DFT results

| Compound | System | Theory | TS bond length of the new In-O bond [Å] | TS bond length of the new C-O bond [Å] | TS bond length of the scissile In-C bond [Å] | TS bond length of the scissile O-N bond [Å] | TS imaginary frequency (lower bound) [cm^-1] |
|---|---|---|---|---|---|---|---|
| (101) surface of α-cristobalite SiO₂ with 4.9 Q³ silanols per nm² | reaction O-InMe2* + N2O → O-InMe(OMe)* + N2 (oxidant's insertion; following O-H* + InMe3 → O-InMe2* + CH4; the grafted In is bonded to one O and one OH of the surface), calculated in a cell of 1.63 square nanometers | r2SCAN+rVV10 | 2.19 | 2.28 | 2.33 | 1.56 | 715 |